First-principles data

rhombohedral Tl$_6$UO$_{12}$ (space group R-3, rhombohedral), temperature: 300 by r2SCAN → r2SCAN-BTE phonon thermal conductivity at 300 K, maximised over all directions 2.77 W/m-K, isotope-pure κ$_{ph}$ at T = 300 K, averaged over directions (BTE, r2SCAN) 2.40 W/m-K, relative weight of four-phonon processes in the scattering of heat-conducting phonons at 300 K (r2SCAN Boltzmann transport) 10.0 %, Λ$_{50}$ at 300 K (phonon BTE, r2SCAN) 23.0 nm, lattice contribution to the thermal conductivity along a at 300 K (Boltzmann transport, r2SCAN functional) 2.21 W/m-K, BTE-calculated b-direction phonon thermal conductivity κ$_{ph}$ at 300 K in r2SCAN 2.21 W/m-K
hexagonal LiMg$_2$Cu$_3$ (space group P6$_3$/mmc, hexagonal) by r2SCAN → enthalpy of formation -0.10 eV/atom
monoclinic CsGe$_8$H (space group P2$_1$/m, monoclinic) by HSE06 → calculated minimum vertical gap between the valence and conduction bands 0.70 eV
hexagonal GaB$_4$N$_4$ (space group P-6m2, hexagonal) by r2SCAN+rVV10 → width of the transparency window above the lowest plasmon 2.03 eV, energy width of the hyperbolic regime 2.66 eV, C*$_{ab}$ 13, color coordinate L* 82, CIE a* -3, b* value 13